At the r2SCAN-D4/SMD//B3LYP-D4 with no outer waters level, the half-cell reaction [TeO$_2$F$_4$]²⁻(aq) + 2 H⁺(aq) + 2 e⁻ ⇌ [TeOF$_4$]²⁻(aq) + H$_2$O in water (remark: the same calculation in ωB97M-V/SMD missed its lab check; the method's mean absolute error on like measurements is 0.26 V) shows an E⁰ vs. standard hydrogen electrode of 0.99 V.